Calculated properties

the RPA on formation and cohesion (on r2SCAN's orbitals) run on AlInS6Si2 (P1) (remark: from fcc In) finished: formation energy by the RPA = -0.90 eV per atom